Simulation summary

[DFT (LDA)] GeCl3 (space group R-3, No. 148), cell parameters taken from SiCl3: calculated Eg = 3.24 eV
[PBEsol on HSE06 bands + SOC] ZrTiS4 (space group P-3m1, No. 164), (0001) biaxial strain, ε = -0.75%: orientation-averaged electron mobility at 300 K = 36.40 cm2/V·s, mean electron mobility in the plane of strain at 300 K = 45.96 cm2/V·s, electron mobility perpendicular to the strained plane at 300 K = 17.30 cm2/V·s, orientation-averaged mobility of holes at 300 K = 44.74 cm2/V·s, component of the hole mobility tensor normal to the strained plane at 300 K = 92.63 cm2/V·s
[DFT-PBEsol] Al4PAs3 (space group P-4m2, No. 115): static dielectric constant ε0 = 11.3
[DFT-PBEsol] FeCo2Zn (space group Fm-3m, No. 225): bulk modulus B = 206 GPa